Computed values

| Crystal | Symmetry | Method | Calculated energy gap [eV] |
|---|---|---|---|
| CuKTe | #194 | r2SCAN+rVV10 | 1.12 |
| ordered Cs0.2Rb0.8Br | #139 | r2SCAN+rVV10 | 4.82 |
| Cr9PdRb2S16 | #1 | r2SCAN | 0.45 |
| Os7Sc4Si6 | #229 | r2SCAN | 0.00 |
| LiKSO4 | #146 | HSE06 | 7.08 |
| SrGeN2 | #122 | HSE06 | 3.99 |
| Cr5Ba6SiO16 | #146 | r2SCAN | 1.06 |
| Pb3BiO4F | P4mm | HSE06 | 2.93 |
| Ni2ZnO4 | #91 | r2SCAN+U | 0.31 |
| KHSeO3 | P-1 | HSE06 | 5.03 |
| K2Se3 | #36 | HSE06 | 1.50 |
| Th3BiSe4Cl | #6 | HSEsol | 0.57 |
| CdLu2O4 | #227 | r2SCANh | 3.51 |
| Ba(OH)2·H2O | #44 | r2SCAN+rVV10 | 4.64 |
| In2Rb2H3 | #12 | HSE06 | 0.91 |
| Al2Mg2SbSe5 | #164 | HSE06 | 1.03 |